Formula; System; Functional; Remark; Activation energy (E_a) relative to the adsorbed reactant state [eV]; E_TS − E(separately adsorbed products) [eV]
CH3CH2I(ad) → C2H5(ad) + I(ad) on EtCp/Ru(0001) (EtCp precoverage 1.9 × 10¹⁴ cm⁻²); slab cell with a surface area of 1.59 nm²; r2SCAN+rVV10//rev-vdW-DF2; "the same calculation in rev-vdW-DF2 missed its lab check on clean surfaces' barriers; further bonds break past the saddle"; 0.18; 1.76